DFT results

1. Si substituting for Al at the Σ5 (210)[001] symmetric tilt grain boundary in L1_2-Al₃Sc, substituting on the most open Al site, one solute atom per 1.12 nm²: DFT-r2SCAN (remark: not checked against measurements) bulk-to-segregation-site energy difference for the solute, substitutional in bulk Al₃Sc as reference (negative = exothermic segregation) -0.05 eV